1. Cr₂RuSb₆ in P2₁/c: r2SCAN+rVV10 D_calc 7.77 g/cm^3, energy above the lowest-energy combination of other phases 22 meV atom⁻¹
2. C5A3 (Ca₅Al₆O₁₄): DFT-r2SCAN D_calc 3.06 g/cm^3, energy above the lowest-energy combination of other phases 0 meV atom⁻¹, cohesion energy 6.18 eV atom⁻¹; vs observed: density 3067 kg/m³ (X-ray density)
3. K₃Na₂Sr₃Nb₄Mo₄O₂₄ in P4/mmm: DFT-r2SCAN D_calc 5.19 g/cm^3, energy above the lowest-energy combination of other phases 29 meV atom⁻¹, cohesion energy 5.81 eV atom⁻¹, density of states at the Fermi level 0.18 per eV per atom
4. Na₂SnOsO₆ in R3: DFT-r2SCAN D_calc 5.78 g/cm^3, energy above the lowest-energy combination of other phases 52 meV atom⁻¹, cohesion energy 4.64 eV atom⁻¹